Task: estimate the DFT (PBEsol) result for plutonium monotelluride (space group Pm-3m, cubic).
Answer: lattice parameter along the a axis 3.730 Å, calculated density 11.89 g cm⁻³ and mean nearest-neighbour distance 3.231 Å
In experiments on PuTe (NaCl type, Fm-3m), the density is 10.33 g/cm³ (from X-ray cell).

Q: What does DFT (r2SCAN) give for calcium nickel nitride (space group P4/mmm, tetragonal) (+0.8% uniaxial strain along [001])?
A: The lattice parameter along the a axis is 3.562 Å, the c lattice constant is 3.540 Å, the calculated density is 4.170 g cm⁻³, the mean nearest-neighbour distance is 2.020 Å, the distance from calcium to the closest atom in its first coordination shell is 2.518 Å and the largest Ca–ligand distance in the first coordination shell is 2.518 Å.

Task: estimate the DFT (r2SCAN) result for Mo<sub>7</sub>Nb (space group P4/mmm, tetragonal) (at 10 GPa).
Answer: lattice parameter along the a axis 4.427 Å, c lattice constant 6.278 Å, calculated density 10.32 g cm⁻³, mean nearest-neighbour distance 2.709 Å, distance from molybdenum to the closest atom in its first coordination shell 2.705 Å and largest Mo–ligand distance in the first coordination shell 2.722 Å

Q: What does DFT (PBEsol) give for CrTi<sub>2</sub>N<sub>3</sub> (space group I4/mmm, tetragonal) (-2.25% biaxial strain in the (001) plane)?
A: The lattice parameter along the a axis is 2.887 Å, the c lattice constant is 12.57 Å, the calculated density is 6.014 g cm⁻³, the mean nearest-neighbour distance is 2.016 Å, the distance from titanium to the closest atom in its first coordination shell is 1.989 Å and the largest Ti–ligand distance in the first coordination shell is 2.205 Å.

Q: What does DFT (r2SCAN) give for TiNiGe4 (space group F222)?
A: The lattice parameter along the a axis is 5.301 Å, the unit cell dimension b is 8.377 Å, the c lattice constant is 8.493 Å, the calculated density is 6.993 g cm⁻³ and the mean nearest-neighbour distance is 2.554 Å.

Task: estimate the hybrid DFT (HSE06) result for CsCl-type magnesium oxide.
Answer: lattice parameter along the a axis 2.619 Å, calculated density 3.724 g cm⁻³, mean nearest-neighbour distance 2.268 Å, distance from magnesium to the closest atom in its first coordination shell 2.268 Å and largest Mg–ligand distance in the first coordination shell 2.268 Å
When MgO (Fm-3m) is measured, the density is 3.58 g/cm³ (Irtran 5).

Q: What does DFT (r2SCAN) give for Fe<sub>3</sub>N<sub>2</sub> (space group I4/mmm, tetragonal) (no spin)?
A: The lattice parameter along the a axis is 2.787 Å, the c lattice constant is 11.27 Å, the calculated density is 7.421 g cm⁻³ and the mean nearest-neighbour distance is 1.843 Å.

Q: What does DFT (r2SCAN) give for Fe4CoPd3 (space group P4/mmm)?
A: The lattice parameter along the a axis is 2.738 Å, the c lattice constant is 14.04 Å, the calculated density is 9.495 g cm⁻³ and the mean nearest-neighbour distance is 2.582 Å.

Task: estimate the DFT (r2SCAN) result for SnCu<sub>2</sub>SiF<sub>12</sub> (space group P-1, triclinic).
Answer: lattice parameter along the a axis 4.879 Å, unit cell dimension b 5.319 Å, c lattice constant 7.369 Å, calculated density 4.389 g cm⁻³ and mean nearest-neighbour distance 1.833 Å

Task: estimate the DFT (PBEsol) result for Cu<sub>2</sub>USi<sub>2</sub> (space group P4/nmm, tetragonal).
Answer: lattice parameter along the a axis 3.995 Å, c lattice constant 9.523 Å, calculated density 9.205 g cm⁻³, mean nearest-neighbour distance 2.457 Å, distance from uranium to the closest atom in its first coordination shell 3.028 Å and largest U–ligand distance in the first coordination shell 3.113 Å

Task: estimate the DFT (r2SCAN) result for YCo2Al2 (space group I4/mmm).
Answer: lattice parameter along the a axis 3.954 Å, c lattice constant 10.12 Å, calculated density 5.473 g cm⁻³ and mean nearest-neighbour distance 2.446 Å

Task: estimate the DFT (r2SCAN) result for W6CoPtNi4 (space group Amm2) (-1.5% biaxial strain in the (100) plane).
Answer: lattice parameter along the a axis 2.682 Å, unit cell dimension b 5.223 Å, c lattice constant 22.53 Å, calculated density 16.75 g cm⁻³, mean nearest-neighbour distance 2.589 Å and distance from platinum to the closest atom in its first coordination shell 2.611 Å

Task: estimate the HSE06+D3 result for C<sub>22</sub>H<sub>10</sub>Cl<sub>4</sub>N<sub>2</sub> (space group P-1, triclinic).
Answer: lattice parameter along the a axis 7.419 Å, unit cell dimension b 8.727 Å, c lattice constant 8.880 Å, calculated density 1.532 g cm⁻³, mean nearest-neighbour distance 1.237 Å and distance from carbon to the closest atom in its first coordination shell 1.083 Å

Task: estimate the DFT (r2SCAN) result for BiSc<sub>2</sub>SbO<sub>6</sub> (space group R3, rhombohedral).
Answer: lattice parameter along the a axis 5.835 Å, c lattice constant 14.77 Å, calculated density 5.910 g cm⁻³ and mean nearest-neighbour distance 2.043 Å

Q: What does hybrid DFT (HSE06) give for Cr<sub>2</sub>MnSiSe<sub>6</sub> (space group R3, rhombohedral) (-1% biaxial strain in the (0001) plane)?
A: The lattice parameter along the a axis is 6.345 Å, the c lattice constant is 17.44 Å, the calculated density is 5.414 g cm⁻³, the mean nearest-neighbour distance is 2.480 Å, the distance from manganese to the closest atom in its first coordination shell is 2.577 Å and the largest Mn–ligand distance in the first coordination shell is 2.730 Å.

Task: estimate the DFT (r2SCAN) result for ZrCu<sub>2</sub>Te<sub>3</sub> (space group Imm2, orthorhombic) (at 2 GPa).
Answer: lattice parameter along the a axis 4.299 Å, unit cell dimension b 12.69 Å, c lattice constant 6.110 Å, calculated density 5.989 g cm⁻³, mean nearest-neighbour distance 2.583 Å and average distance from the Zr site to its 4 nearest neighbors 2.760 Å

Q: What does DFT (r2SCAN) give for SnGe<sub>12</sub>Si (space group R3m, rhombohedral)?
A: The lattice parameter along the a axis is 4.048 Å, the c lattice constant is 69.40 Å, the calculated density is 5.152 g cm⁻³, the mean nearest-neighbour distance is 2.457 Å, the distance from germanium to the closest atom in its first coordination shell is 2.404 Å and the largest Ge–ligand distance in the first coordination shell is 2.642 Å.

Q: What does DFT (r2SCAN) give for TiAu<sub>3</sub>NaTe<sub>4</sub> (space group P-43m, cubic)?
A: The lattice parameter along the a axis is 6.480 Å, the calculated density is 7.154 g cm⁻³ and the mean nearest-neighbour distance is 2.719 Å.

Task: estimate the DFT (r2SCAN) result for HfMn3Zn8 (space group P3m1).
Answer: lattice parameter along the a axis 5.012 Å, c lattice constant 8.159 Å, calculated density 8.104 g cm⁻³ and mean nearest-neighbour distance 2.603 Å